[DFT-r2SCAN] Al6Fe (No. 63), Al-site Na (site 2 of 3), substituted fraction x = 1/24: lattice constant a = 7.426 Å, lattice constant b = 6.460 Å, lattice constant c = 8.717 Å, change in volume per atom = 1.814 %
[DFT-HSE06] Mn2Ti3Zr (No. 123), Mn-site vanadium, substituted fraction x = 1/8 (remark: doubtful: it includes the strain energy of another functional's geometry): substitution energy = -2.9 eV
[rev-vdW-DF2] Mo2TiWSe7S (No. 1), pair in the far arrangement (remark: doubtful: it includes the strain energy of another functional's geometry): interaction energy of the pair (negative for attraction) = 0.087 eV
[DFT-HSE06] HgPb2F6 (No. 71), (100) face, 8.2 Å thin film: electron affinity = 2.9 eV
[EAM (force field)] Ni3CoTa4Ti8 (No. 139) (remark: doubtful: it relaxed to a cell whose proportions differ from the given one's by over 8%): bulk modulus = 123 GPa
[MEAM (force field)] Co8V (No. 139): lowest optical phonon at the zone centre (negative if imaginary) = 138.9 cm⁻¹
[DFT-PBEsol] inverse spinel Fe2NiO4 (No. 74), neutral Fe-on-Ni antisite defect, 28-atom supercell, elemental reference states (remark: doubtful): formation energy = -0.5 eV
[DFT-r2SCAN] In4PdIrBa2 (No. 38), (010) face, 4.5 Å thin film: mean distance to the nearest neighbour = 2.761 Å, distance between the film's outermost nuclei = 2.630 Å, shortest distance between two atoms = 2.628 Å
[DFT-PBEsol] triclinic TlSbS2, (100) face, 8.6 Å thin film: electron affinity = 3.9 eV
[DFT-r2SCAN] GaIn5TeSe5, neutral In vacancy (site 3 of 5) in a sheet, 36-atom supercell, elemental reference states: formation energy = 2.7 eV
[DFT-HSE06] In5Zn2Zr4 (No. 10): bulk modulus = 97 GPa
[vdW-DF3-opt2] GaZn4Ba5 (No. 123): density of states within about 0.2 eV of the Fermi level = 0.744 states/eV per atom